Simulation summary

[r²SCAN] silicon (Si) [Fd-3m], Ir on Si's site at the 30° Shockley partial, Burgers vector 1/6⟨112⟩, line along ⟨110⟩, glide plane (111), core structure: glide set, with its core atoms paired along the line, one defect per 15.4 Å of line (remark: not checked against measurements): (0/-1) transition level above the bulk valence band maximum for the defect at the dislocation core = 0.23 eV, charge transition level ε(+1/0) in the bulk, relative to the VBM = 0.45 eV, charge transition level ε(0/-1) in the bulk, relative to the VBM = 0.76 eV
[HSE06 on r²SCAN geometries] boron arsenide (BAs) [F-43m], Ge on As's site at the B core of the 30° Shockley partial, Burgers vector 1/6⟨112⟩, line along ⟨110⟩, glide plane (111), core structure: glide set, with its core atoms paired along the line, one defect per 13.5 Å of line (remark: not checked against measurements; includes the potential of a charged line, which depends on the cell): (0/-1) transition level above the bulk valence band maximum for the defect at the dislocation core = 0.27 eV